Crystal  Symmetry  Functional  Result
Rh<sub>2</sub>V  Pnma  DFT (r2SCAN)  formation energy -0.42 eV per atom
GeTa<sub>3</sub>S<sub>6</sub>  P6<sub>3</sub>/mcm  DFT (r2SCAN)  shear modulus 53.0 GPa; Young's modulus 128 GPa; Poisson ratio 0.21; density 6.81 g/cm³; hydrostatic bulk modulus 69.9 GPa; universal anisotropy index 0.75
ordered SnTe<sub>0.5</sub>Se<sub>0.5</sub>  R-3m  r²SCAN+rVV10  interband ε2 (0.5 eV) 12; interband ε2 (0.75 eV) 18; interband ε2 (1 eV) 31; interband ε2 (1.25 eV) 39; interband ε2 (1.5 eV) 52; interband ε2 (2 eV) 53
TiGaBa<sub>2</sub>S<sub>5</sub>  Cmc2<sub>1</sub>  r²SCAN+rVV10  largest spin moment within a sphere 0.78 μB; mean spin splitting in the top 1 eV of filled states 0.001 eV; mean spin splitting in the bottom 1 eV of empty states 0.006 eV; best other order less best altermagnet 0.0 meV per magnetic atom
AlCo<sub>4</sub>Fe<sub>3</sub>  P4/mmm  DFT (r2SCAN)  volume 11.4 Å³ per atom
AuMg<sub>2</sub>LaGe  I4mm  DFT (r2SCAN)  formation energy -0.73 eV per atom
Zn<sub>4</sub>Pt  Im-3m  DFT (r2SCAN)  sunlight absorbed by an opaque piece 43 %; daylight through a 10 nm film 10 %; mean interband ε2 from 800 to 2500 nm 4.4
RuMg<sub>2</sub>NaH<sub>7</sub>  P6<sub>3</sub>/mmc  DFT (r2SCAN)  energy above hull 4 meV/atom; cohesive energy 2.86 eV/atom; density 2.75 g/cm³